DFT results

hydrogen-passivated Si<sub>0.5</sub>Ge<sub>0.5</sub>(100)-2×1 surface with a single H bonded to every dimer atom, etch step (*Ge)2(*SiH)Ge• + CH3F(g) → (*Ge)2(*SiH)GeF + CH3(g) (the dangling bond taking F from CH3F), cell area 1.22 nm² / RPBE//r²SCAN+rVV10 (remark: r2SCAN+rVV10 missed its lab check on barriers; one random arrangement of the alloy; semilocal DFT tends to lower or remove radicals' barriers) / ΔE‡ relative to the adsorbed reactants: 0.80 eV / ΔE<sub>TS</sub> vs. isolated reactants: 0.96 eV / reverse activation barrier with respect to the adsorbed final state: 0.53 eV / max(E<sub>later</sub> − E<sub>earlier</sub>) over all pairs of states on the reaction pathway, desorption included: 0.96 eV
dried amorphous SiO2, with strained, exposed Si and 1.4 free OH per nm², reaction O-H* + WF6 → O-WF5* + HF (first ligand exchange), cell area 1.45 nm² / rev-vdW-DF2//r²SCAN+rVV10 (remark: r2SCAN+rVV10 missed its lab check on barriers; may bind too strongly, as part of the slab is held; one patch of a glass that a learned potential made) / barrier height ΔE‡ referenced to the adsorbed reactant state: 0.78 eV / overall barrier E<sub>b</sub> (biggest climb from any state to a downstream state, up to and including desorption): 0.78 eV
Si(110) with a monolayer of H (one on each outermost Si atom), etch step F2(g) → F (on the site's neighbour Si) + F (on the site's own Si), with the surface's Si-Si parted (the first reaction of F2 near the Si-Si back bond of (*Si)(*SiH)SiF2; once the site has reacted with 1 HF), cell area 1.25 nm² / rev-vdW-DF2//r²SCAN+rVV10 (remark: r2SCAN+rVV10 missed its lab check on barriers; another bond may react more easily; the saddle may be that of another motion) / ΔE‡ relative to the adsorbed reactants: 0.01 eV / ΔE<sub>TS</sub> vs. isolated reactants: -0.09 eV / reverse activation energy: 7.01 eV / overall E<sub>a</sub> (max. rise from any state to a later state): 0.01 eV
hydroxylated monoclinic-phase HfO<sub>2</sub> (-111), OH site density 2.3 per nm² terminal plus 2.3 per nm² bridging, reaction Co(CO)3(NO) → Co(CO)2(NO)* + CO (neutral ligand's displacement), 1.31 nm² supercell / ωB97M-V//r²SCAN+rVV10 (remark: not checked against measurements; a higher saddle may lie on the way; a more strongly bound state lies off this path; its electronic state is in doubt) / forward reaction barrier from the adsorbed state: 0.69 eV / max(E<sub>j</sub> − E<sub>i</sub>) over all states i and later states j of the reaction path, including the desorbed state: 0.72 eV
InF3(01-12), ligand transfer F* + HBr → Br* + HF, which hands Br to a top In atom (originally bonded to 6 F), 1.17 nm² cell / ωB97M-V//r²SCAN+rVV10 (remark: r2SCAN+rVV10 missed its lab check on barriers) / intrinsic barrier from the adsorbed state: 0.17 eV / ΔE<sub>TS</sub> (relative to the separated reactants): -0.19 eV / reverse barrier height referenced to the adsorbed products: 0.84 eV
bare rutile-phase TiO<sub>2</sub>(110) slab, ligand transfer O* + SiF4 → O-SiF3* + F*, which hands F to a top Ti atom (originally bonded to 5 O), 1.15 nm² supercell / ωB97M-V//r²SCAN+rVV10 (remark: not checked against measurements; sensitive to the slab's thickness) / intrinsic barrier from the adsorbed state: 0.37 eV / ΔE<sub>TS</sub> (relative to the separated reactants): -0.31 eV / reverse activation energy: 1.38 eV / effective barrier, defined as the largest rise from any state to a later state: 0.37 eV
LiF(100) facet, ligand transfer F* + HBr → Br* + HF, which hands Br to a top Li atom (originally bonded to 5 F), 1.18 nm² supercell / ωB97M-V//r²SCAN+rVV10 (remark: r2SCAN+rVV10 missed its lab check on barriers; a lower path may exist; the saddle may be that of another motion) / intrinsic barrier from the adsorbed state: 0.76 eV / ΔE<sub>TS</sub> (relative to the separated reactants): 0.55 eV / reverse barrier height referenced to the adsorbed products: 0.61 eV
Cl-terminated Ge(001)-(2×1), reaction SiH2Cl2(g) + Cl* → H* + SiHCl3(g) (exchange with a surface group; the two bonds swap partners) at a surface Ge atom, 2.56 nm² supercell / RPBE//r²SCAN+rVV10 (remark: not checked against measurements) / forward reaction barrier from the adsorbed state: 1.89 eV / energy of the transition state above the separated reactants: 2.13 eV / E<sub>b</sub>,rev referenced to the adsorbed products: 1.61 eV / max(E<sub>j</sub> − E<sub>i</sub>) over all states i and later states j of the reaction path, including the desorbed state: 2.13 eV
hydroxylated α-Al<sub>2</sub>O<sub>3</sub>(0001) with 15.3 bridging OH/nm², reaction O-H* + VOCl3 → O-VOCl2* + HCl (first ligand exchange), 1.37 nm² supercell / HSE06-D3(BJ)//r²SCAN+rVV10 (remark: r2SCAN+rVV10 missed its lab check on barriers; a higher saddle may lie on the way; the saddle covers only a later part of the step) / reaction barrier referenced to the starting point of the path: 0.31 eV / energy of the transition state above the separated reactants: -0.83 eV
LaF<sub>3</sub>(0001) facet, ligand transfer F* + SiHCl(CH3)2 → H* + SiFCl(CH3)2, which hands H to a top La atom (originally bonded to 9 F), 1.33 nm² supercell / HSE06-D3(BJ)//r²SCAN+rVV10 (remark: r2SCAN+rVV10 missed its lab check on barriers; a higher saddle may lie on the way; a lower path may exist; the barrier may be largely the molecule's release from another site; the saddle covers only a later part of the step) / intrinsic barrier from the adsorbed state: 1.05 eV / ΔE<sub>TS</sub> (relative to the separated reactants): 0.37 eV / largest cumulative energy rise from any state to a later one on the reaction and desorption pathway: 1.64 eV
NiCl<sub>2</sub>(10-14) facet, ligand transfer Cl* + HBr → Br* + HCl, which hands Br to a top Ni atom (originally bonded to 5 Cl), 1.44 nm² supercell / HSE06-D3(BJ)//r²SCAN+rVV10 (remark: r2SCAN+rVV10 missed its lab check on barriers; the saddle may be that of another motion) / intrinsic barrier from the adsorbed state: 1.34 eV / ΔE<sub>TS</sub> (relative to the separated reactants): 0.98 eV / reverse barrier height referenced to the adsorbed products: 0.16 eV
Ge(111) with H termination away from the reaction site, reaction CH3* + H* → CH4(g) (recombinative desorption) at two neighbouring top atoms (Ge-CH3 and Sn-H), 1.25 nm² supercell / HSE06-D3(BJ)//r²SCAN+rVV10 (remark: r2SCAN+rVV10 missed its lab check on barriers) / activation energy E<sub>a</sub>: 2.42 eV / E<sub>b</sub>,rev referenced to the adsorbed products: 1.69 eV
H-terminated InN(0001) apart from the reaction site, reaction N2H4(g) + CH3* → N2H3* + CH4(g) (exchange with a surface group; the molecule's H atom bonds to the surface group's C atom, and the rest of the molecule stays on the surface) at a surface In atom, H coverage of 3/4 monolayer, adjacent In-H group, surface supercell of 1.30 nm² / HSE06-D3(BJ)//r²SCAN+rVV10 (remark: not checked against measurements) / forward reaction barrier from the adsorbed state: 1.45 eV / energy of the transition state above the separated reactants: -0.21 eV / E<sub>b</sub>,rev referenced to the adsorbed products: 0.33 eV
pristine wurtzite ZnO(10-10), ligand transfer O* + SOF2 → O-SOF* + F*, which hands F to a top Zn atom (originally bonded to 3 O), 1.34 nm² supercell / ωB97M-V//r²SCAN+rVV10 (remark: not checked against measurements) / intrinsic barrier from the adsorbed state: 0.57 eV / ΔE<sub>TS</sub> (relative to the separated reactants): -0.34 eV / reverse activation energy: 1.99 eV
hydroxylated m-ZrO<sub>2</sub>(-111), 2.3 terminal OH, 2.3 bridging OH and 2.3 H<sub>2</sub>O nm⁻², etch step HF(g) → F (on 1 Zr) + H (on 1 O) (HF splitting its H-F bond, starting over Zr and O), cell area 1.33 nm² / RPBE//r²SCAN+rVV10 (remark: not checked against measurements) / ΔE‡ relative to the adsorbed reactants: 0.07 eV / ΔE<sub>TS</sub> vs. isolated reactants: -0.27 eV / reverse activation energy: 0.60 eV
fivefold site of ScF<sub>3</sub>(100), ligand transfer F* + TiCl4 → Cl* + TiFCl3, which hands Cl to a top Sc atom (originally bonded to 5 F; already with 2 Cl in place of as many F), 1.62 nm² supercell / r²SCAN+rVV10 (remark: this method missed its lab check on barriers; a higher saddle may lie on the way; a lower path may exist; other bonds change too; the saddle covers only part of the step) / intrinsic barrier from the adsorbed state: 0.35 eV / ΔE<sub>TS</sub> (relative to the separated reactants): -0.90 eV / reverse barrier height referenced to the adsorbed products: 0.00 eV / largest cumulative energy rise from any state to a later one on the reaction and desorption pathway: 0.95 eV
clean InP(111)A-2×2, reaction AsH2C(CH3)3(g) → AsHC(CH3)3* + H* (dissociative adsorption; AsHC(CH3)3 goes to the In atom and H to the P atom) at two bonded surface atoms (bare In and bare P), 1.80 nm² cell / ωB97M-V//r²SCAN+rVV10 (remark: r2SCAN+rVV10 missed its lab check on barriers) / forward reaction barrier from the adsorbed state: 1.27 eV / energy of the transition state above the separated reactants: 0.52 eV / reverse activation energy: 1.51 eV
NH<sub>2</sub>/NH-terminated β-Si<sub>3</sub>N<sub>4</sub>(10-10) (4.5 NH<sub>2</sub>/nm², 4.5 NH/nm²), etch step (*N)3Si(NH2) + HF(g) → (*N)2SiF(NH2) + *NH (HF breaking the Si-N back bond), cell area 1.32 nm² / HSE06-D3(BJ)//r²SCAN+rVV10 (remark: r2SCAN+rVV10 missed its lab check on barriers; a higher saddle may lie on the way) / ΔE‡ relative to the adsorbed reactants: 1.82 eV / ΔE<sub>TS</sub> vs. isolated reactants: 0.99 eV / reverse activation energy: 1.37 eV